trigonal BaZn$_3$(BO$_3$)$_2$F$_2$ [P-3, trigonal], (10-10) facet, top layer ZnF (out of ZnBF), then O, B (out of ZnBF) and O by DFT (r2SCAN) -> surface energy 1.06 J/m2
AgIn5Se8 [P-42m], interstitial H by hybrid DFT (HSE06) -> transition level above valence band (+1/0) 1.17 eV, transition level below conduction band (+1/0) 0.02 eV
rhombohedral Sr$_2$Ca(BO$_3$)$_2$ [R-3m, rhombohedral], Be dopant on a B site by r2SCAN with HSE06 band edges (remark: further charges may be stable; The perfect crystal gains by a distortion that a defect or a carrier set off in another calculation, so it is probably unstable at 0 K, and these numbers are for the undistorted form) -> unpaired electrons (charge 0) 1, unpaired electrons (charge -1) 0.00
monoclinic BaSb$_2$ [P2$_1$/m, monoclinic], (10-2) facet, top layer Sb, then BaSb by r2SCAN+rVV10 -> outer atoms move out from slab middle (Sb) 0.06 Å
orthorhombic perovskite lanthanum gallium oxide, antisite Ga on the La sublattice by r2SCAN with HSE06 band edges -> transition level above valence band (+2/0) 0.71 eV, transition level below conduction band (+2/0) 4.70 eV, transition level above valence band (0/-2) 3.68 eV, transition level below conduction band (0/-2) 1.74 eV
wurtzite InAs [P63mc], neutral As vacancy, As-rich by r2SCAN+rVV10 -> unrelaxed formation energy 2.74 eV
vysotskite (palladium monosulfide) [P4$_2$/m, tetragonal], S interstitial, defect formation energy minimized over growth conditions by r2SCAN with HSE06 band edges -> formation energy with Fermi level in mid gap 1.30 eV
SrTe3O8 [P42/m], O vacancy, site 8k at 0.19 0.59 0.19 by DD-RSH-CAM -> transition level above valence band (+2/0) 1.99 eV, transition level below conduction band (+2/0) 2.55 eV
chalcopyrite BeGeP$_2$, C dopant on a P site by r2SCAN with HSE06 band edges -> transition level above valence band (0/-1) 0.06 eV, transition level below conduction band (0/-1) 1.56 eV
Ag2Zn3F8 [C2/m], Ag on Zn's site, site 4h at 0 0.26 0.5 by r2SCAN with HSE06 band edges -> transition level above valence band (+1/0) 0.91 eV, transition level below conduction band (+1/0) 2.68 eV, transition level above valence band (0/-1) 1.71 eV, transition level below conduction band (0/-1) 1.89 eV
cubic ordered ZnSe$_{0.25}$S$_{0.75}$ [P-43m, cubic], N dopant on a S site, defect formation energy minimized over growth conditions by r2SCAN with HSE06 band edges -> formation energy with Fermi level at valence band top (charge +2) 3.15 eV, formation energy with Fermi level at valence band top (charge +1) 3.03 eV, formation energy with Fermi level at valence band top (charge 0) 2.78 eV, formation energy with Fermi level at valence band top (charge -1) 3.08 eV
tetragonal Al₈Cr₄Nd [I4/mmm, tetragonal], (100) facet, terminated by NdAl₄ over Al by DFT (r2SCAN) -> work function 4.13 eV
half-Heusler NbRuSb [F-43m], Ge on Sb's site, in the growth that favours it most by r2SCAN with HSE06 band edges -> formation energy with Fermi level at valence band top (charge 0) 0.96 eV, formation energy with Fermi level at valence band top (charge -1) 0.97 eV
triclinic Ag$_3$SbF$_{12}$ [P-1, triclinic], (001) facet, top layer half a plane of F, then F and 2 F, from the bulk band edges by DFT (r2SCAN) -> ionization energy 8.95 eV
monoclinic Rb$_2$SrThS$_4$ [P2/m, monoclinic], S vacancy, Wyck. pos. 2m, x/a = 0.26, y/b = 0, z/c = 0.7 by r2SCAN+rVV10 with HSE06 band edges (remark: further charges may be stable) -> unpaired electrons (charge +2) 0.00, unpaired electrons (charge +1) 1, unpaired electrons (charge 0) 0.00
rock-salt lead monotelluride, O dopant on a Te site, defect formation energy minimized over growth conditions by r2SCAN+rVV10 with HSE06 band edges -> formation energy with Fermi level in mid gap 1.13 eV
orthorhombic Ba$_2$Si$_5$N$_8$ [Pmn2$_1$, orthorhombic], N vacancy, Wyckoff site 2a, x = 0, y = 0.8, z = 0.84 by DD-RSH-CAM -> transition level above valence band (+2/+1) 1.06 eV, transition level below conduction band (+2/+1) 3.85 eV, transition level above valence band (+1/0) 3.55 eV, transition level below conduction band (+1/0) 1.36 eV, transition level above valence band (0/-1) 3.93 eV, transition level below conduction band (0/-1) 0.98 eV
orthorhombic CsTmZnSe$_3$ [Cmcm, orthorhombic], F dopant on a Se site, Wyckoff position 8f (0, 0.38, 0.56), at the chemical potential limit most favorable to the defect by r2SCAN+rVV10 with HSE06 band edges -> formation energy with Fermi level at valence band top (charge +1) -0.23 eV, formation energy with Fermi level at valence band top (charge 0) 1.98 eV, formation energy with Fermi level at valence band top (charge -1) 3.95 eV
orthorhombic Dy$_2$ZnS$_4$ [Pnma, orthorhombic], Zr dopant on a Dy site, Wyckoff site 4a, x = 0, y = 0, z = 0 by hybrid DFT (HSE06) (remark: 4f levels left out) -> transition level above valence band (+1/0) 2.39 eV, transition level below conduction band (+1/0) 0.93 eV, transition level above valence band (0/-1) 3.21 eV, transition level below conduction band (0/-1) 0.11 eV
zircon lutetium vanadate, antisite vanadium on the Lu sublattice, defect formation energy minimized over growth conditions by r2SCAN with HSE06 band edges -> formation energy with Fermi level at valence band top (charge +2) -2.44 eV, formation energy with Fermi level at valence band top (charge +1) -0.99 eV, formation energy with Fermi level at valence band top (charge 0) 1.21 eV, formation energy with Fermi level at valence band top (charge -1) 5.06 eV
Au2(Se2O5)(SeO3)2 [C2/c], interstitial H, in equilibrium with the phases into which the crystal would decompose by r2SCAN with HSE06 band edges (remark: further charges may be stable) -> formation energy with Fermi level in mid gap 0.27 eV
monoclinic ferric niobate [P2/c, monoclinic], (001) facet, top layer 2 O, then FeNb, from the bulk band edges by hybrid DFT (HSE06) -> electron affinity 4.39 eV
RuAl2 [Fddd], Ge on Al's site, in the growth that favours it most by r2SCAN with HSE06 band edges -> formation energy with Fermi level in mid gap 0.39 eV
monoclinic Be$_2$Ge$_2$As$_3$P [C2, monoclinic], P vacancy, defect formation energy minimized over growth conditions by r2SCAN with HSE06 band edges (remark: further charges may be stable) -> formation energy with Fermi level at valence band top (charge 0) 1.99 eV, formation energy with Fermi level at valence band top (charge -1) 2.67 eV
wurtzite AlN [P63mc], O on N's site by hybrid DFT (HSE06) -> net spin moment (charge +1) 0 μB, net spin moment (charge -1) 0 μB
monoclinic hafnium(IV) oxide, Y dopant on a Hf site neighboring a Mg dopant on a Hf site by hybrid DFT (HSE06) (remark: the host may rearrange around Mg_Hf–Y_Hf(+2); shallow levels aren't counted) -> highest stable charge 2 e
tetragonal Sr$_5$InGe$_2$ [I4/mcm, tetragonal], (101) facet, top layer half a plane of Sr, then half a plane of In, half a plane of Sr and Ge by DFT (r2SCAN) -> outer atoms move out from slab middle (Sr) -0.14 Å
trigonal BaMg$_2$P$_2$ [P-3m1, trigonal], O dopant on a P site by r2SCAN+rVV10 with HSE06 band edges -> transition level above valence band (+1/0) 1.76 eV, transition level below conduction band (+1/0) 0.03 eV
cuprite red copper oxide, Cd dopant on a Cu site by r2SCAN with HSE06 band edges -> unpaired electrons (charge +1) 0.00, unpaired electrons (charge 0) 1, unpaired electrons (charge -1) 0.00
Cu$_3$Sb$_{0.5}$As$_{0.5}$S$_4$ [I-42m, tetragonal], random substitutional alloy by DFT (r2SCAN) -> energy of formation -0.30 eV/atom
ZrTiO4 [P2/c], Zr vacancy, in the growth that favours it most by r2SCAN with HSE06 band edges -> formation energy with Fermi level at valence band top (charge -4) 13.25 eV
orthorhombic HoPtAl [Pnma, orthorhombic], (100) facet, top layer Ho, then Al by DFT (r2SCAN) -> surface energy 1.51 J/m2